DFT results

Calculations on the (110) facet of columbite-type V₂NiO₆ (space group No. 60) (top layer VO, then O, from the bulk band edges) with HSE yield an electron affinity χ of 6.03 eV. With HSE, we obtain for the (001) surface of Li2La2Ti3O10 (space group I4/mmm) (ending in half a plane of Li over O, from the bulk band edges) an electron affinity χ of 2.83 eV. Calculations on the (110) facet of half-Heusler PtTiGe (top layer PtTiGe, then PtTiGe, from the bulk band edges) with HSE yield an electron affinity χ of 3.18 eV. Calculations on the (100) facet of GaSr₂AsSe₅ (space group No. 36) (top layer GaSr2AsSe5, then GaSr2AsSe5, from the bulk band edges) with HSE yield an electron affinity χ of 3.21 eV. Calculations on the (001) facet of C₁₄H₆K₂O₁₈Tb₂ (space group No. 2) (top layer O, then O and C, from the bulk band edges) with HSE (remark: 4f levels left out) yield an electron affinity χ of 3.42 eV. Calculations on the (001) surface of BaCuP2O7 (space group P-1) (ending in BaO over PO2, from the bulk band edges) with r²SCAN yield an electron affinity χ of 3.86 eV. With r2SCAN+rVV10, we obtain for the (101) facet of YAsTe (space group No. 62) (top layer YTe, then Te, from the bulk band edges) an electron affinity χ of 3.87 eV. Calculations on the (001) facet of double perovskite WCa₃O₆ (top layer O, then O and CaW, from the bulk band edges) with HSE yield an electron affinity χ of 2.32 eV. With HSE, we obtain for the (01-2) surface of C18H10CuN4O4 (space group P-1) (ending in H (out of OH2) over H, C, OH (out of OH2) and NH, from the bulk band edges) an electron affinity χ of 3.52 eV. With HSE, we obtain for the (10-14) surface of TlTmTe2 (space group R-3m) (ending in Te over TlTm, from the bulk band edges) (remark: 4f levels left out) an electron affinity χ of 3.05 eV. With HSE, we obtain for the (312̄) facet of MnBi₂Se₄ (space group No. 12) (top layer Se, then Bi, from the bulk band edges) an electron affinity χ of 3.67 eV. With HSE, we obtain for the (010) facet of SrNi₂P₂O₈ (space group No. 2) (top layer NiO, then O, O, P and O, from the bulk band edges) an electron affinity χ of 2.67 eV. With HSE, we obtain for the (100) facet of ZnCu₂SiTe₂Se₂ (space group No. 5) (top layer half a plane of Cu, then Te, from the bulk band edges) an electron affinity χ of 3.61 eV. With HSE, we obtain for the (100) facet of Mn₂ErO₅ (space group No. 55) (top layer O, then O and Er, from the bulk band edges) (remark: 4f levels left out) an electron affinity χ of 3.56 eV. With HSE, we obtain for the (110) facet of MnP₄ (space group No. 9) (top layer half a plane of P, then P and P, from the bulk band edges) an electron affinity χ of 3.97 eV. Calculations on the (131) surface of Ca5GeSe6 (space group C2/m) (ending in Ca5GeSe6 over Ca5GeSe6, from the bulk band edges) with r2SCAN+rVV10 yield an electron affinity χ of 2.37 eV. With HSE, we obtain for the (101) facet of BiInPd₂Hf₂ (space group No. 122) (top layer half a plane of Pd, then HfBi, Pd and HfIn, from the bulk band edges) an electron affinity χ of 3.63 eV. With r²SCAN, we obtain for the (100) facet of NdP₅ (space group No. 11) (top layer Nd, then 3 P, from the bulk band edges) (remark: 4f levels left out) an electron affinity χ of 3.72 eV. With HSE, we obtain for the (110) surface of Ti2Si2O7 (space group C2/m) (ending in 2 O over Ti, from the bulk band edges) an electron affinity χ of 2.54 eV. With r²SCAN, we obtain for the (010) facet of MgCa₄S₅ (space group No. 71) (top layer MgCa4S5, then MgCa4S5, from the bulk band edges) an electron affinity χ of 2.13 eV. Calculations on the (102̄) facet of SbAs₃Se₆ (space group No. 11) (top layer Se, then Sb, from the bulk band edges) with HSE yield an electron affinity χ of 4.33 eV. Calculations on the (310) facet of AlIn₂N₃ (space group No. 36) (top layer N, then In, from the bulk band edges) with r²SCAN yield an electron affinity χ of 4.30 eV. With r²SCAN, we obtain for the (010) facet of WZnO₄ (space group No. 13) (top layer 2 O, then Zn, from the bulk band edges) an electron affinity χ of 4.08 eV. With r2SCAN+U, we obtain for the (011̄2) facet of CrZnF₆ (space group No. 148) (top layer F, then 2 F, from the bulk band edges) an electron affinity χ of 8.01 eV.